DFT results

* gas-phase protolysis Ti(CH3)2Cp2 + HI → Ti(CH3)Cp2I + CH4: ωB97M-V//ωB97X-D3(BJ) (remark: this method missed its lab check on activation energies) TS enthalpy at 298 K relative to separated reactants (singlet pathway, step 1 of 2) 12.2 kJ/mol
* beta-trisilicon tetranitride (P6_3/m), substitutional Pd impurity at the Si site, charge +1, spin 1/2, about Cs symmetry, nucleus: N with 2 Si at 1.72 to 1.74 Å and 1 Pd at 1.96 Å, 1.96 Å from the atom with the most spin, mean of 2 alike: DD-PBE0 on HSE06 geometries ¹⁴N isotropic hyperfine coupling constant 6.32 MHz, nitrogen-14 anisotropic hyperfine parameter (A∥ − a)/2 11.2 MHz, ¹⁴N quadrupole coupling constant e²qQ/h 3.90 MHz, spin-up minus spin-down electron count in the atom's Voronoi cell 0.173 electrons
* hexagonal La2O3 (P-3m1), F on O's site next to Ge on La's site, charge +1, spin 1/2, on the O site with 6 La at a mean 2.73 Å, about Cs symmetry, nucleus: Ge with 4 O at 1.88 to 1.93 Å, part of the defect and with the most spin: DFT-HSE06 (remark: this charge is never the stable one) C_Q(⁷³Ge) 25.5 MHz, electric field gradient asymmetry parameter 0.09, spin-up minus spin-down electron count in the atom's Voronoi cell 0.430 electrons, N_s↑ − N_s↓ in the atom's PAW sphere 0.191 electrons, p-projected spin magnetization within the atom's PAW sphere 0.082 electrons, d contribution to the site's PAW-sphere spin magnetisation 0.009 electrons
* a-GaZnO (Ga:Zn = 1:2), O atom (neighbours Ga at 1.82 Å (which has 4 O), Zn at 1.95 Å (4 O), Zn at 1.96 Å (4 O)), defect-free, quenched sample 5, 1 eV broadening, energy scale calibrated to ZnO's measured peak: LAK with a full core hole on r2SCAN geometries (remark: not checked against measurements; a learned potential made the glass) X-ray absorption cross-section σ at O K-edge peak 1 of 2 1.18 Mb, O K-edge XAS peak cross-section (peak 2 of 2) 0.48 Mb
* m-hafnium(IV) oxide, complex formed by a substitutional La impurity at the Hf site and a Li interstitial, charge +2, spin 1, about C1 symmetry, nucleus: Li with 5 O at 1.80 to 2.26 Å and 3 Hf at 2.51 to 2.78 Å, part of the defect, 2.03 Å from the atom with the most spin: PBEsol on HSE06 geometries ⁷Li Fermi contact coupling A_iso -1.33 MHz, anisotropic ⁷Li hyperfine constant b (A∥ = a + 2b) -0.70 MHz, quadrupole coupling constant χ(⁷Li) 0.18 MHz, spin-up minus spin-down electron count in the atom's Voronoi cell -0.004 electrons
* amorphous Ga-Zn oxide (Ga:Zn = 1:5), Zn atom (bonded to 3 O; 3.61 Å from the defect) at an O vacancy (charge 0; the missing O was bonded to 4 Zn; nearest metals Zn at 1.6 Å, Zn at 1.7 Å, Zn at 1.7 Å, Zn at 2.0 Å and Zn at 3.1 Å): DFT-r2SCAN (remark: not checked against measurements; a learned potential made the glass; with the core hole its sign may differ) initial-state Zn 1s binding energy relative to the average for zinc in the defect-free film 0.81 eV, defect-induced initial-state shift in the Zn 1s binding energy of the same atom 0.01 eV
* Si(111), with one Br on each top Si atom, etch step (*Si)3SiBr + NH3(g) → (*Si)3Si(NH2) + HBr(g) (NH3 replacing Br), 1.15 nm² cell: r2SCAN+rVV10 (remark: not checked against measurements) initial-state adsorption energy E_ad (negative for binding) -0.15 eV, energy of the separated products relative to the separated reactants 0.38 eV, adsorbed product complex energy with respect to the isolated reactants 0.07 eV, energy required to desorb the volatile reaction product 0.31 eV
* amorphous Ga-Zn oxide (Ga:Zn = 1:1), O atom (bonded to 2 Ga and 1 Zn at 1.84 to 1.97 Å) (the lower in coupling of 2 such), defect-free, quenched sample 3: LAK on r2SCAN geometries (remark: such values missed their lab check; a learned potential made the glass) ¹⁷O C_Q 5.62 MHz
* a-InGaO (In:Ga = 2:1), In atom (bonded to 6 O; to 5 O without the defect; 2.59 Å from the defect) at interstitial H (charge -1; as a hydroxyl; nearest metals Ga at 2.4 Å, In at 2.6 Å, Ga at 2.8 Å, In at 3.0 Å and In at 3.1 Å): DFT-r2SCAN (remark: such values missed their lab check, which had only other elements; a learned potential made the glass; metals trap two of the electrons, and in HSE06 such forms are almost never as stable as charge +1; the sign means little, as η is near 1) C_Q(¹¹⁵In) 171 MHz, quadrupolar asymmetry parameter η_Q 0.96
* bare Cu(110), band of the rock of CH3 bonded to N (the 3rd highest in wavenumber of 4 such; one mode per cell) at the reacting site after the step SiMe3(NMe2) → SiMe3* + NMe2*, 1.1 nm² cell: DFT-PBEsol (remark: such values missed their lab check in r2SCAN+rVV10; the product may have lower forms) harmonic frequency ω 1051 cm^-1
* zinc-blende ZnS, complex formed by a substitutional Ag impurity at the Zn site and a S vacancy defect, in its lowest form at each charge: DFT-HSE06 (remark: not checked against measurements) change in defect formation energy at -1.5% volumetric strain under hydrostatic deformation, charge state +1, Fermi level at the VBM 152 meV, change in defect formation energy at +1.5% volumetric strain under hydrostatic deformation, charge state +1, Fermi level at the VBM -155 meV, strain-induced change in formation energy of the defect in charge state +1 with the Fermi level at the valence band maximum, most favourable orientation, (001) biaxial strain of -2% 197 meV, strain-induced change in formation energy of the defect in charge state +1 with the Fermi level at the valence band maximum, most favourable orientation, (001) biaxial strain of +2% -98 meV, ΔE_form (-1% strain, uniaxial stress ∥ [110], q = +1, E_F at VBM, most stable orientation) 66 meV, ΔE_form (+1% strain, uniaxial stress ∥ [110], q = +1, E_F at VBM, most stable orientation) -36 meV
* α-aluminum(III) oxide, complex formed by a substitutional F impurity at the O site and a substitutional Mg impurity at the Al site, charge +1, spin 1/2, about C1 symmetry: DD-PBE0 on HSE06 geometries (remark: HSE06, which gave the structure, may spread the hole too far) spin population summed over all Al atoms -0.02 electrons, spin population summed over all F atoms 0.00 electrons, spin population summed over all Mg atoms 0.01 electrons, spin population summed over all O atoms 1.01 electrons
* amorphous In-Ga-Zn oxide (In:Ga:Zn = 1:2:1), Zn atom (bonded to 4 O and 1 H; to 4 O without the defect; 1.90 Å from the defect) at an O vacancy holding two H (charge +2; as one H on metal and a hydroxyl; the missing O was bonded to 2 Ga and 1 Zn; nearest metals Ga at 1.7 Å, Zn at 2.1 Å, Ga at 2.9 Å, Ga at 3.1 Å and Zn at 3.3 Å): HSE06 on r2SCAN geometries (remark: such values missed their lab check; a learned potential made the glass; includes a lasting rearrangement of the glass) ⁶⁷Zn NMR quadrupolar coupling parameter C_Q -24.1 MHz
* vacancy on the Si site near the interface of SiO2 and relaxed Si0.5Ge0.5 (001), 3.3 Å into the Si0.5Ge0.5 from interface 2, at a site bonded to 2 Ge + 2 Si: TASK (remark: one site in one model; a nearby site is lower; a lower state of another sort isn't counted; includes a wider rearrangement of the stack; the same calculation in HSE06 missed its lab check) thermodynamic charge-state transition energy (0/-1) from the valence band top of Si0.5Ge0.5 0.41 eV
* bare monoclinic ZrO2(001) slab, etch step CF4(g) → CF3 (on 1 O and 1 Zr) + F (on 2 Zr) (CF4 breaking its C-F bond), 1.07 nm² cell: RPBE//r2SCAN+rVV10 (remark: not checked against measurements; the surface is metastable, as it has a lower form) initial-state adsorption energy E_ad (negative for binding) 0.28 eV, product energy minus the sum of the isolated reactant energies -1.79 eV
* a-InZnO (In:Zn = 1:2), O atom (neighbours Zn at 1.92 Å (which has 4 O), Zn at 1.97 Å (4 O), Zn at 1.99 Å (4 O), In at 2.22 Å (6 O); 3.55 Å from the defect) at an O vacancy (charge 0; the missing O was bonded to 4 Zn; nearest metals Zn at 1.6 Å, Zn at 1.7 Å, Zn at 1.8 Å, Zn at 2.4 Å and Zn at 3.4 Å), 1 eV broadening, energy scale calibrated to ZnO's measured peak: r2SCAN with a full core hole (remark: such values missed their lab check; a learned potential made the glass) O K-edge onset energy (σ = 0.25 Mb) 532.10 eV, O K-edge absorption centroid position in the 528–548 eV window 538.55 eV, O K-edge XAS peak position (1st of 2 peaks) 533.9 eV, O K-edge NEXAFS peak energy (2nd peak out of 2) 536.0 eV
* amorphous In2O3, O atom (bonded to 4 In; 3.43 Å from the defect) at an O vacancy holding one H (charge +1; as H on metal; the missing O was bonded to 4 In; nearest metals In at 2.1 Å, In at 2.1 Å, In at 2.4 Å, In at 2.5 Å and In at 3.5 Å): DFT-r2SCAN (remark: not checked against measurements; a learned potential made the glass; without the cell's charged background, about 0.2 eV higher per unit of positive charge; with the core hole its sign may differ) initial-state O 1s binding energy relative to the average for oxygen in the defect-free film 0.03 eV, defect-induced initial-state shift in the O 1s binding energy of the same atom 0.01 eV
* silicon vacancy close to the Si(111)/SiO2 interface, 1.9 Å into the Si from interface 1, at a site bonded to 4 Si, Fermi level at the VBM of Si, against Si: DFT-r2SCAN (remark: one site in one model; a nearby site is lower; a lower state of another sort isn't counted; not checked against measurements) formation energy (q = 0) 3.17 eV, formation energy (q = -1) 3.97 eV
* attack of OH⁻ in water that breaks the Si-Si bond of Si(OSiH3)(SiH3)2-SiH3 (a model cluster for native-oxide-covered silicon), 3 further explicit waters, etchant at 1 mol/L, associative path: PBE0-D3(BJ)/SMD//B3LYP-D4 (remark: this method missed its lab check) first transition-state free energy with respect to infinitely separated reactants (silicon–oxygen bond formation and hydrogen transfer, 25 °C) 36.2 kJ/mol, Gibbs free energy of TS2 (Si–Si bond cleavage) relative to the separated reactants at 25 °C 32.5 kJ/mol
* dissociation of adsorbed Ni(CH3N(CH3)CH2CHN(CH3)CH3)Cl2 into adsorbed NiCl2 and adsorbed CH3N(CH3)CH2CHN(CH3)CH3 on Ni(111): rev-vdW-DF2 (remark: this method puts whole depositions too far uphill) reaction energy relative to isolated adsorbed species, without coadsorbate interactions 0.06 eV
* monoclinic HfO2(010) slab contacted on both sides by TiN(001), N atom (bonded to 5 Ti at 2.04 to 2.09 Å; 2.7 Å from the defect's centre; 2.2 Å into the electrode from the electrode's outer plane) at Si on Ti's site (0.5 Å outside the electrode's outer plane) in a stack: DFT-r2SCAN (remark: one small model of the interface; the stack has a lower, rebuilt form) Bader partial charge q of nitrogen (ground state) -1.72 e
* MoO2Br adsorbed on Mo/Si-terminated tetragonal MoSi2(110): r2SCAN+rVV10//rev-vdW-DF2 (remark: the same calculation in rev-vdW-DF2 missed its lab check on binding energies) ΔG_ads (harmonic approximation, 200 °C, 10 Pa) -3.26 eV, ΔG_ads (harmonic approximation, 300 °C, 10 Pa) -2.96 eV, ΔG_ads (harmonic approximation, 400 °C, 10 Pa) -2.67 eV
* a-InGaO (In:Ga = 3:1), O atom (bonded to 2 In and 1 Ga; 3.57 Å from the defect) at interstitial H (charge -1; as a hydroxyl; nearest metals In at 2.5 Å, In at 2.5 Å, In at 2.8 Å, In at 3.0 Å and In at 3.3 Å): HSE06 on r2SCAN geometries (remark: such values missed their lab check; a learned potential made the glass; it may ionize in a larger cell; metals trap two of the electrons, and in HSE06 such forms are almost never as stable as charge +1; includes a lasting rearrangement of the glass) ¹⁷O C_Q 5.73 MHz
* free-standing rutile (P42/mnm) GeO2(101) slab with 6 cation layers, 2×1 cell, with 2 × (O replaced by NH) on each face per 46 Å² cell: r2SCAN+rVV10 (remark: the same calculation in HSE06 missed its lab check; sensitive to the arrangement of H; the k-mesh can miss a band edge) ionization energy from the bulk VBM averaged over both surfaces 7.32 eV